the reaction MoO2Br2* → MoO2Br* + Br* on Mo(110) precovered with 10.7 H per nm², 1.12 nm² cell / RPBE//rev-vdW-DF2 (remark: it may split as it lands; the layer rearranges into a higher form than its reference, and a lower one may exist) / activation barrier from the adsorbed reactant 0.15 eV
splitting of surface-bound N2H4 into 2 surface-bound NH2 fragments on ruthenium(0001) with a pre-existing oxygen coverage of 11.8 atoms per nm², 1.02 nm² cell / rev-vdW-DF2 (remark: this method missed its lab check on clean surfaces' barriers; the layer rearranges into a higher form than its reference, and a lower one may exist) / activation barrier from the adsorbed reactant 0.97 eV / reverse activation barrier from the separately adsorbed products 1.82 eV / energy of the transition state less that on the clean surface, both relative to the gas 0.95 eV